DFT results

According to HISS, Al$_{6}$AsP$_{2}$Sb$_{3}$ in No. 156 has a computed largest spacing between adjacent energy levels near the Fermi level of 1.218 eV and a computed energy gap between occupied and unoccupied states of 1.218 eV.

According to DFT (PBEsol), the (110) surface plane of CrRh$_{2}$Te$_{4}$ in No. 12 (11.3 Å film) has an electronic density of states near the Fermi level (within about 0.2 eV) of 0.612 states/eV per atom, a near-E$_{F}$ spin polarization of 8.72 % and a maximum local spin moment of 2.899 μ_B.

At the DFT (PBEsol) level, Ba-site Lu ($\mathrm{Lu_{Ba}}$) in BaO$_{7}$P$_{2}$Zn in No. 2 (1 in 4) (remark: doubtful: the cell isn't fully relaxed) shows a substitution energy of 2.5 eV.

At the hybrid DFT (HSE06) level, Mg$_{3}$Pt$_{7}$ in No. 12 shows a computed energy band gap of 0.0 eV.